monoclinic TaNb4Se2S2 (space group C2/m); r²SCAN; DOS(EF): 0.45 per eV per atom
orthorhombic Sc4NiGe8 (space group Pmm2); r²SCAN; DOS(EF): 0.28 per eV per atom